Computed values

| compound | method | remark | result |
|---|---|---|---|
| SiH₄ + GeH₂ → GeH₃SiH₃ (insertion, gas phase) | PW6B95-D3(BJ)//ωB97X-D3(BJ) | - | ΔrH(298 K) -170.8 kJ mol⁻¹ |
| gas-phase reaction InCl2(StBu) → InCl2(SH) + Me2C=CH2 | r²SCAN-D4//PBE0-D3(BJ) | not checked against measurements | ΔH_rxn at 298 K 77.6 kJ mol⁻¹ |
| the gas-phase reaction TaF5 + H2 → TaHF4 + HF | PBE0-D3(BJ) | not checked against measurements | ΔH_rxn at 298 K 152.5 kJ mol⁻¹; ΔS_rxn at 298 K and 1 bar 33 J/(mol K) |
| gas-phase reaction SiCl3OCH(CH2N(CH3)2)(CH3) → CH3CHCHN(CH3)CH3 + SiCl3OH | RPBE//PBE0-D3(BJ) | not checked against measurements | ΔrH(298 K) -17.9 kJ mol⁻¹ |
| gas-phase reaction GeCl3(OEt) → GeCl3(OH) + C2H4 | r²SCAN-D4//PBE0-D3(BJ) | not checked against measurements | ΔH_rxn at 298 K 68.3 kJ mol⁻¹ |
| gas-phase reaction TaEtF4 → TaHF4 + C2H4 | ωB97M-V//PBE0-D3(BJ) in PySCF | not checked against measurements | ΔH_rxn at 298 K 140.3 kJ mol⁻¹ |
| gas-phase reaction Co(MeCp)(C2H4)2 + H2 → CoH(C2H4)2 + MeCpH | ωB97M(2)//PBE0-D3(BJ) | not checked against measurements; far from the other functionals; a ground state's spin is unsure | ΔH_rxn at 298 K 352.9 kJ mol⁻¹ |
| gas-phase reaction Al(C2H5)2(CH3) → AlH(C2H5)(CH3) + C2H4 | CCSD(T)//PBE0-D3(BJ) | the same calculation in ωB97M-V missed its lab check | ΔrH(298 K) 115.0 kJ mol⁻¹ |